Calculations on the reaction Ru(acac)2(CO)2(g) + 2 H2(g) → Ru(s) + 9/2 C2H4(g) + 3 CO2(g) (acac: acetylacetonate) with ωB97M(2) with measured sublimation enthalpies (remark: the same calculation in ωB97M-V missed its lab check) yield a reaction enthalpy at 298 K of 1.98 eV.

Calculations on the reaction 2 NiCp2(g) + SiCl4(g) + 4 H2(g) → Ni2Si(s) + 4 CpH(g) + 4 HCl(g) with ωB97M-V with measured sublimation enthalpies and rev-vdW-DF2's formation energy of the solid (remark: this method missed its lab check) yield a reaction enthalpy at 298 K of -0.13 eV.